DFT results

Crystal & Symmetry & Functional & Remark & Average nearest-neighbor distance at the 6-coordinate Mn site [angstrom] \\
\hline
MnPb3Se2Te2 & Pm & r²SCAN & not the ground state & 3.131 \\
O'3-sodium manganese dioxide & - & GGA-PBEsol & - & 2.087 \\
monoclinic sodium manganese oxide Na$_2$MnO$_3$ & C2/m, No. 12 & GGA-PBE & not the ground state & 1.963 \\